Calculated properties

a-SiO$_2$ (4.1 OH/nm²), dicarbonyl(cyclopentadienyl)(ethyl)ruthenium adsorbed on a full inhibitor layer of acetic acid (bound by AcOH + OH* → C2H3O2* + H2O; 3.4 per nm²), less one molecule per cell,, at a gas pressure of 10 Pa, in a 1.45 nm² simulation cell by transition-state theory on HSE06-D3(BJ)//r²SCAN+rVV10 (remark: not checked against measurements; one patch of a glass that a learned potential made; the slab has a lower form; with estimated vibrations) -> log10 of the fractional coverage of physisorbed or chemisorbed intact molecules in equilibrium with the gas at 250 °C, not counting reactions -7.8
disordered RuO$_2$ adlayer on Ru(0001) with surface OH coverage of 3.8 per nm² (model of native RuOx on Ru), tricarbonyl(trimethylenemethane)ruthenium adsorbed on a full inhibitor layer of butylphosphonic acid (bound by BuPO3H2 + OH* → PC4H10O3* + H2O; 3.8 per nm²), A = 1.57 nm² per cell by r²SCAN+rVV10 (remark: not checked against measurements; one patch of a glass that a learned potential made) -> adsorption energy for molecular (undissociated) adsorption, negative if favourable -0.73 eV
hexagonal-phase La$_2$O$_3$(0001) hydroxylated to 10.0 OH groups/nm², reaction [C4H9S]* + MoO2Cl2 → Cl* + [C4H9S]MoO2Cl at a full inhibitor layer of butanethiol (bound by BuSH + OH* → C4H9S* + H2O; 5.8 per nm²), at a gas pressure of 10 Pa, in a 1.20 nm² simulation cell by transition-state theory on rev-vdW-DF2//r²SCAN+rVV10 (remark: not checked against measurements; from a constrained structure, not a true saddle; in the adsorbed product the ligand only bridges to the surface; other bonds change too; the constraint may raise the top; the slab has a lower form; the surface has many forms, and lower ones may exist; with estimated vibrations) -> log10 of the back-reaction rate constant in s⁻¹ at 400 °C 10.1
bare TaN(100) (cubic, distorted), reaction [C2H5O]* + HfCl4 → Cl* + [C2H5O]HfCl3 at a full inhibitor layer of ethanol (bound by EtOH → C2H5O* + ½ H2; 7.8 per nm²), less one molecule per cell,, A = 1.54 nm² per cell by optB88-vdW//r²SCAN+rVV10 (remark: not checked against measurements; its electronic state is in doubt; the ideal slab's distortion is peculiar to this cell) -> ΔE$_r$ for non-interacting reactants going to non-interacting products -0.01 eV
Si$_{0.5}$Ge$_{0.5}$(100) surface in which each Si–Ge dimer has OH on Si and H on Ge, with the OH alternating between the two sides of the row, reaction MoCl5 → MoCl4* + Cl* (opening one of the surface's Si-Ge bonds), at a gas pressure of 10 Pa, in a 1.22 nm² simulation cell by transition-state theory on optB88-vdW//r²SCAN+rVV10 (remark: r2SCAN+rVV10 missed its lab check on sticking probabilities; one random arrangement of the alloy; with estimated vibrations) -> log10(k/s⁻¹) from the adsorbed state at 250 °C 2.0
bare Cu(111) slab, reaction Mn(iPr-amd)2 → Mn(iPr-amd)* + iPr-amd* (Mn(iPr-amd)2 = bis(N,N'-diisopropylacetamidinato)manganese), A = 1.48 nm² per cell by rev-vdW-DF2//r²SCAN+rVV10 (remark: not checked against measurements) -> ΔE, separated reactants → adsorbed products -1.96 eV
a-HfO$_2$ (6.7 OH/nm²), reaction O-H* + ZrCl4 → O-ZrCl3* + HCl at a full inhibitor layer of (dimethylamino)trimethylsilane (bound by SiMe3(NMe2) + H* → SiC3H9* + C2H7N; 2.5 per nm²), less one molecule per cell,, at a gas pressure of 10 Pa, in a 1.19 nm² simulation cell by transition-state theory on ωB97M-V//r²SCAN+rVV10 (remark: not checked against measurements; one patch of a glass that a learned potential made; with estimated vibrations) -> E$_a$(from adsorbed state, 250 °C) in the Arrhenius rate law 1.04 eV, log10(k/s⁻¹) from the adsorbed state at 250 °C 3.0, log10 of the back-reaction rate constant in s⁻¹ at 250 °C 8.6, log10 of the reactive sticking probability at 250 °C 0.0
clean NiSi(010) (Pnma setting, b the shortest axis), (cyclopentadienyl)tris(dimethylamido)hafnium adsorbed, A = 1.13 nm² per cell by RPBE//r²SCAN+rVV10 (remark: not checked against measurements; the slab has a lower form) -> adsorption energy for molecular (undissociated) adsorption, negative if favourable 0.88 eV